First-principles data

At the HSE06 ΔSCF on r2SCAN+rVV10 geometries level, a surface Zn atom (bonded to 3 O, and to F of the adsorbate; 1.2 Å below the adsorbate-free surface's top heavy atom) beside reacted NF3 (split into NO (with O from the slab, on O) and 3 × F (on Zn)) on hydroxylated wz-ZnO(0001) (5.6 μ-OH nm⁻²) (θ = 0.92 nm⁻²) (remark: its lab check passed, but had no case like this; the slab has an unscreened polarization field; the slab's own field lowers the top's lines by roughly 0.2 eV against the substrate's; other products may be lower) shows a core-level Zn 2p3/2 binding-energy shift (relative to the substrate's own line) of 0.24 eV.